Calculated properties

MgF2(110), ligand transfer F* + Hacac → acac* + HF, which hands acac to a top Mg atom (originally bonded to 5 F), 1.58 nm² cell; rev-vdW-DF2//r2SCAN+rVV10 (remark: r2SCAN+rVV10 missed its lab check on barriers; a lower path may exist; no saddle was found; the product has a lower form); activation energy from the adsorbed state: 2.25 eV
dissociation of adsorbed SiClF2 into adsorbed SiClF and adsorbed F on the Ru/Si-terminated (110) surface of CsCl-type RuSi; RPBE//rev-vdW-DF2 (remark: not checked against measurements); reaction energy relative to isolated adsorbed species, without coadsorbate interactions: 0.65 eV
beta-silicon nitride, platinum in an interstitial position (Pt_i); DD-RSH-CAM (remark: a lower state may be missing; spin-orbit coupling matters here, and is left out; less sure for a partly filled d or f shell; this method missed its lab check); (2+/1+) charge transition level above the VBM: 1.51 eV; (2+/1+) charge transition level below the CBM: 5.37 eV; (1+/0) charge transition level above the VBM: 2.63 eV; (1+/0) charge transition level below the CBM: 4.25 eV; (0/2-) charge transition level above the VBM: 5.02 eV; (0/2-) charge transition level below the CBM: 1.86 eV
layered hexagonal phase of Al0.75Sc0.25N with an yttrium cation fraction of 8.33%, constrained to stay flat, zero external stress, random alloy modelled by one Al32Sc12Y4N48 SQS; r2SCAN+rVV10; crystal volume per cation-sublattice site: 22.43 Å^3; c/a lattice parameter ratio: 1.258
amorphous silicon oxycarbide with 9% C and no H (modelled as Si42C10O64), one HF molecule, at one cell's lowest site, centred 2.51 Å from the nearest atom of the undisturbed glass, closest contact H to O 1.59 Å, at rest; r2SCAN+rVV10 (remark: the glass is a bond-switching model; for the intact gas, which may also react with the glass); atoms-in-molecules (AIM) net molecular charge: -0.04 e; bond length of the molecule: 0.965 Å; maximum host-atom displacement: 0.07 Å; ΔE_strain of the amorphous host: 0.10 eV
oxygen vacancy in TiN(001)/a-Al2O3/TiN(001) stack with 5.2 extra O atoms per nm², in a-Al2O3, 7.7 Å from the outermost atomic plane of the electrode at interface 2, coordinated by 4 Al, 8.6×10¹³ cm⁻²; LAK (remark: one site in one model; only metastable here; includes a wider rearrangement of the stack; a lone defect's would differ; not checked against measurements); formation energy with EF at the electrode Fermi level, relative to O2 molecules: 4.56 eV; gettering energy of this site's O into interior interstitial sites of the electrode (negative = favorable): 6.27 eV; scavenging energy for moving this site's O into an existing N vacancy in the electrode (negative = favourable): -0.18 eV
aluminum arsenide (AlAs), carbon dopant on an aluminum site (C_Al), uncharged, spin moment 1 μB per defect, 1e20 defects per cm³; PBEsol (partly with r2SCAN force constants) + T-matrix and Boltzmann transport (remark: the same calculation in r2SCAN missed its lab check; leaves out scattering by the defect's spin or reorientation; the change in the bonds probably reaches beyond the atoms calculated; from a small supercell, whose images affect the defect strongly); average phonon-defect scattering rate at 0.5 THz due to the mass difference only: 0.00078 ns⁻¹; average phonon-defect scattering rate at 1 THz due to the mass difference only: 0.014 ns⁻¹; average phonon-defect scattering rate at 1.5 THz due to the mass difference only: 0.088 ns⁻¹; average phonon-defect scattering rate at 2 THz due to the mass difference only: 0.47 ns⁻¹; average phonon-defect scattering rate at 3 THz due to the mass difference only: 3.9 ns⁻¹; average phonon-defect scattering rate at 4 THz due to the mass difference only: 4.8 ns⁻¹
the first intermediate in the aqueous cleavage of the Si-O bond of Si(OH)3-OH by water (helped by H3PO4), 3 further explicit waters, etchant at 1 mol/L, associative path; at this point: adduct; B3LYP-D4/C-PCM; length of the Si–O bond to the leaving group: 1.857 Å
polar orthorhombic (Pca21) HfO2 with Y on 12.5% of the cation sites, Ti on 6.25% of the cation sites and compensating vacancies on 3.12% of the O sites, stress-free, one quasi-random Hf26Y4Ti2O62 cell, single domain, axis 1 the long one and 3 along the polarization as counted from fluorite; r2SCAN (remark: not checked against measurements; the polar phase is strongly distorted); piezoelectric coefficient d33: -0.8 pm/V; piezoelectric coefficient d31: -1.7 pm/V; piezoelectric coefficient d32: -0.7 pm/V; piezoelectric coefficient d15: -0.2 pm/V; piezoelectric coefficient d24: 9.1 pm/V; film piezoelectric modulus d33,f under substrate clamping, along c: -1.44 pm/V
Si32P4O74 supercell representing PSG with Si/P = 8, reaction Si-O + HF → Si-F + H-O of one molecule with one Si-O bond, at one 1.63 Å bond picked for a low product, with the attacked Si bonded to 4 O, and the leaving O to 2 Si at an angle of 156° to the bond, at the transition state; r2SCAN+rVV10 (remark: the glass is a bond-switching model); partial-Hessian imaginary frequency (remaining host atoms fixed): 279 cm-1; distance between the attacked Si and the leaving O: 1.83 Å; d(Si–F) between the attacked atom and the F from the molecule: 1.99 Å; distance between the F of the molecule and the transferred H: 1.25 Å; r(leaving O···transferred H): 1.12 Å
dangling bond on a Si atom with two Si-Ge bonds and one Si-O bond near the interface of a HfO2/SiO2 gate stack on Si0.75Ge0.25(001) pseudomorphically strained to Si, Si0.75Ge0.25 side of interface 4, the lower (001) face of Si0.75Ge0.25 against SiO2, 0.4 Å in; TASK (remark: one site in one model; shallow levels aren't counted); stable charge state q at EF = EV (Si0.75Ge0.25): 0.00 e; stable charge state for the Fermi level at the Si0.75Ge0.25 conduction band minimum: -1 e
bare Ru(0001), reaction TiCl4 → TiCl3* + Cl* at a full inhibitor layer of butanethiol (bound by BuSH → C4H9S* + ½ H2; 5.7 per nm²), less one molecule per cell,, 1.57 nm² cell; r2SCAN+rVV10 (remark: not checked against measurements; the inhibitors move aside, over an unknown barrier); energy change of reaction from isolated reactants to adsorbed products: -0.97 eV
TiBr4 adsorbate on a clean TiO2(101) substrate (anatase phase), molecularly adsorbed at 0.86 per nm²; r2SCAN+rVV10; shortest Br(adsorbate)-Ti(surface) bond length: 2.56 Å; shortest Ti(adsorbate)-O(surface) bond length: 1.92 Å; largest change in Br-Ti bond length on adsorption: 0.378 Å
Zr:HfO2, tetragonal P42/nmc, 25% cation-site substitution, dopants ordered into adjacent cation planes in turn perpendicular to the polar-phase b axis, Hf24Zr8O64 cell at its equilibrium lattice parameters; r2SCAN (remark: the same calculation in r2SCAN+rVV10 missed its lab check); relative energy (polar Pca2_1 phase = 0): 69.6 meV per formula unit
amorphous phase of In-Ga-Zn-O with 5:1:3 cation stoichiometry, O atom (bonded to 3 In and 1 Zn at 2.02 to 2.24 Å), sample 4, generated by quenching, no defect introduced; LAK on r2SCAN geometries (remark: such values missed their lab check; a learned potential made the glass); ¹⁷O NMR quadrupolar coupling parameter C_Q: 1.28 MHz
amorphous In-Ga-Zn oxide (In:Ga:Zn = 1:2:1), O atom (bonded to 1 In and 2 Ga; 3.71 Å from the defect) at an O vacancy holding one H (charge -1; as H on metal; the missing O was bonded to 1 In and 2 Ga; nearest metals Ga at 1.9 Å, In at 2.5 Å, Ga at 2.7 Å, In at 3.0 Å and In at 3.6 Å); HSE06 on r2SCAN geometries (remark: such values missed their lab check; a learned potential made the glass; metals trap two of the electrons, and in HSE06 such forms are almost never as stable as charge +1; includes a lasting rearrangement of the glass); ¹⁷O NMR quadrupolar coupling parameter C_Q: 5.27 MHz
gaseous CHBr3, name: tribromomethane; ωB97M-V//ωB97X-D3(BJ) (remark: not checked against measurements; spin-contaminated); vertical electron detachment energy of the anion: 2.81 eV
silicon (Si), ruthenium in an interstitial position (Ru_i), charge -1, spin 1/2, about D2d symmetry, nucleus: Si with 4 Si at 2.35 to 2.36 Å, 5.94 Å from the atom with the most spin, mean of 4 alike; r2SCAN on HSE06 geometries; ∫(ρ↑ − ρ↓) dV over the atom's Voronoi cell: -0.002 electrons
the reaction Al(hfac)(CH3)2* → Al(CH3)2* + hfac* on Rh(111), hfac: hexafluoroacetylacetonate; RPBE//rev-vdW-DF2 (remark: a bond is so stretched that an adsorbate may be little more than its pieces; DFT didn't follow the whole path; the reactant is unbound in this method, so this means little); energy barrier for the surface reaction from the adsorbed initial state: 0.86 eV
gaseous Re(OH)4, name: tetrahydroxorhenium; ωB97M-V//ωB97X-D3(BJ) (remark: not checked against measurements); AIE: 7.22 eV; vertical electron affinity (VEA): 1.10 eV
SiH3N(CH3)2 adsorbed on Si-terminated Mo3Si(110); detailed balance with unit sticking on optB88-vdW//rev-vdW-DF2 (remark: the same calculation in rev-vdW-DF2 missed its lab check on binding energies); log10(kd/s⁻¹) for desorption at 200 °C: -2.6; log10(kd/s⁻¹) for desorption at 300 °C: 1.1; log10(kd/s⁻¹) for desorption at 400 °C: 3.8
electron-induced heterolytic dissociation AlCl3(C2H4) → AlCl3⁻ + C2H4⁺ in the gas phase; CCSD(T)//ωB97X-D3(BJ) (remark: not checked against measurements); thermochemical onset at 0 K: 9.65 eV
zinc oxide (ZnO), vanadium dopant on a zinc site, q = +3, n_def = 1 × 10²⁰ cm⁻³, no scattering by free carriers; PBEsol (partly with r2SCAN force constants) + T-matrix and Boltzmann transport (remark: the same calculation in r2SCAN missed its lab check on dopants that give free carriers; the longest shear waves are probably too slow); average phonon-defect scattering rate at 0.5 THz due to the mass difference only: 0.00061 ns⁻¹; average phonon-defect scattering rate at 1 THz due to the mass difference only: 0.0093 ns⁻¹
hafnium oxide (HfO2), O primary knock-on atom (PKA), 192-atom monoclinic baddeleyite cell at 0 K, a < b < c setting, β = 99°, one event with 20.6 eV transferred to an atom bound to 4 Hf, knocked approximately 3° away from [-100] and 43° away from a bonded neighbour, with the O atom 2.2 Å ahead lying 1.2 Å off the initial line of flight; r2SCAN molecular dynamics (remark: may be off, as a trajectory didn't conserve energy well); PKA displacement at t = 27.9 fs: 2.58 Å; PKA displacement at t = 43.04 fs: 3.05 Å; PKA displacement at t = 62.96 fs: 3.01 Å; PKA displacement at t = 92.31 fs: 3.21 Å; PKA displacement at t = 140.56 fs: 3.43 Å; PKA displacement at t = 208.06 fs: 3.65 Å